First-principles data

- ZnO in the flat-layer P6_3/mmc-type hexagonal structure (planarity imposed), 16.7% of cation sites occupied by Mg, stress-free, Zn40Mg8O48 SQS supercell, one configuration: HSE06 on r2SCAN+rVV10 geometries (remark: not checked against measurements) total energy relative to the wurtzite structure 100.7 meV per formula unit
- Cu2O(100) with a bridging OH density of 5.6 nm⁻², as a model of the native oxide on Cu, bis(ethylcyclopentadienyl)ruthenium adsorbed on a full inhibitor layer of butylphosphonic acid (bound by BuPO3H2 + OH* → PC4H10O3* + H2O; 5.6 per nm²), lateral cell area: 1.43 nm²: HSE06-D3(BJ)//r2SCAN+rVV10 (remark: not checked against measurements; crowded by its periodic images) ΔE_ads for the molecularly adsorbed state (negative = stable) -0.52 eV